First-principles data

Compound & Space group & Functional & Effective mass of electrons [mₑ] \\
\hline
RbYTe2 & R-3m & HLE17 & 0.71 \\